{"compound": "dissociation of adsorbed Ru(acac)2(CO)2 into Ru(acac)(CO)2* and acac* on ruthenium(10-15) bearing an H precoverage of 8.9 nm⁻²", "system": "1.69 nm² cell, acac: acetylacetonate", "method": "optB88-vdW//rev-vdW-DF2", "remark": "the same calculation in rev-vdW-DF2 missed its lab check on clean surfaces' barriers; the barrier may be too high, as the path starts above the reactants' lowest state; the clean surface was searched harder than the layer; DFT didn't follow the whole path; it binds differently on the clean surface; the clean surface's value is doubtful", "ΔE_TS relative to the clean surface (gas-phase reference for both) [eV]": 1.51}
{"compound": "reaction Ni(dmap)2* → Ni(CH3N(CH3)CH2C(CH3)O)(dmap)* + H* on Ni/Si-terminated NiSi(111) precovered with 2.6 Si per nm²", "system": "1.54 nm² cell, dmap: 1-dimethylamino-2-propoxide", "method": "optB88-vdW//rev-vdW-DF2", "remark": "the same calculation in rev-vdW-DF2 missed its lab check on clean surfaces' barriers; the barrier may be too high, as the path starts above the reactants' lowest state; the clean surface was searched harder than the layer; it binds differently on the clean surface", "ΔE_TS relative to the clean surface (gas-phase reference for both) [eV]": 1.90}
{"compound": "reaction Ir(cod)(Cp)* → Ir(cyclo[CCHCHCHCH])(cod)* + H* on Ir(211) precovered with 7.7 NH per nm²", "system": "1.82 nm² cell, cod: 1,5-cyclooctadiene", "method": "rev-vdW-DF2", "remark": "this method missed its lab check on clean surfaces' barriers; the clean surface was searched harder than the layer; the clean surface's value is doubtful; it binds differently on the clean surface", "ΔE_TS relative to the clean surface (gas-phase reference for both) [eV]": 2.63}
{"compound": "the reaction SiH3Cl* → SiH2Cl* + H* on Si-terminated tetragonal WSi2(112) precovered with 4.0 N(CH3)2 per nm²", "system": "1.24 nm² cell", "method": "RPBE//rev-vdW-DF2", "remark": "the clean surface's value is doubtful; it binds differently on the clean surface", "ΔE_TS relative to the clean surface (gas-phase reference for both) [eV]": 1.04}
{"compound": "the reaction Rh(acac)(cod)* → Rh(cyclo[CH2CH2CHCHCH2CHCHCH])(acac)* + H* on Rh(111) precovered with 15.9 Zn per nm²", "system": "1.57 nm² cell, acac: acetylacetonate, cod: 1,5-cyclooctadiene", "method": "RPBE//rev-vdW-DF2", "remark": "it binds differently on the clean surface", "ΔE_TS relative to the clean surface (gas-phase reference for both) [eV]": 1.59}
{"compound": "the reaction SiH2I2* → SiH2I* + I* on Si-terminated NiSi2(111) precovered with 1.7 PF3 per nm²", "system": "1.15 nm² cell", "method": "RPBE//rev-vdW-DF2", "remark": "only an estimate, as no saddle converged; it binds differently on the clean surface", "ΔE_TS relative to the clean surface (gas-phase reference for both) [eV]": -0.07}
{"compound": "AlH(CH3)2(ad) → Al(CH3)2(ad) + H(ad) on Al/Sc-terminated Al3Sc(111) precovered with CH3 at 8.6 × 10¹⁴ cm⁻²", "system": "lateral cell area: 1.16 nm²", "method": "optB88-vdW//rev-vdW-DF2", "remark": "the same calculation in rev-vdW-DF2 missed its lab check on clean surfaces' barriers; it binds differently on the clean surface", "ΔE_TS relative to the clean surface (gas-phase reference for both) [eV]": 1.96}
{"compound": "TiBr4* → TiBr3* + Br* on Si-terminated C54-TiSi2(111) with 17.6 H/nm² preadsorbed", "system": "lateral cell area: 1.36 nm²", "method": "RPBE//rev-vdW-DF2", "remark": "the layer has a lower arrangement that the search missed; the surface itself rearranges; the search may have missed a lower arrangement of the layer; may include a further rebuilding of the surface; it binds differently on the clean surface", "ΔE_TS relative to the clean surface (gas-phase reference for both) [eV]": 0.86}
{"compound": "reaction CoCp2* → Co(cyclo[CCHCHCHCH])(Cp)* + H* on Co/Si-terminated CoSi(100) precovered with 10.2 H per nm²", "system": "lateral cell area: 1.56 nm²", "method": "r2SCAN+rVV10//rev-vdW-DF2", "remark": "the same calculation in rev-vdW-DF2 missed its lab check on clean surfaces' barriers; the slab's lower magnetic state isn't used; it binds differently on the clean surface", "ΔE_TS relative to the clean surface (gas-phase reference for both) [eV]": 0.47}
{"compound": "fragmentation of surface-bound Si3H8 into surface-bound SiH3SiH2 and SiH3 on silicon-terminated TaSi2(10-12) with 11.8 predeposited silicon atoms per square nanometer", "system": "lateral cell area: 1.53 nm²", "method": "r2SCAN+rVV10//rev-vdW-DF2", "remark": "the same calculation in rev-vdW-DF2 missed its lab check on clean surfaces' barriers; it binds differently on the clean surface; the clean surface's value is doubtful", "ΔE_TS relative to the clean surface (gas-phase reference for both) [eV]": 1.77}
{"compound": "bond-breaking step MoOCl4* → MoCl4* + O* on zinc-precovered molybdenum (110), 14.3 Zn nm⁻²", "system": "lateral cell area: 1.12 nm²", "method": "rev-vdW-DF2", "remark": "this method missed its lab check on clean surfaces' barriers; only an estimate, as no saddle converged; it binds differently on the clean surface", "ΔE_TS relative to the clean surface (gas-phase reference for both) [eV]": 5.06}
{"compound": "reaction Ti(N(CH3)2)2Cl2* + H* → Ti(N(CH3)2)Cl2* + HN(CH3)2* on Al-terminated Al3Ti(110) precovered with 17.1 H per nm²", "system": "lateral cell area: 1.4 nm²", "method": "r2SCAN+rVV10//rev-vdW-DF2", "remark": "the same calculation in rev-vdW-DF2 missed its lab check on clean surfaces' barriers; the surface itself rearranges; the layer rearranges into a higher form than its reference, and a lower one may exist; the search may have missed a lower arrangement of the layer", "ΔE_TS relative to the clean surface (gas-phase reference for both) [eV]": 1.00}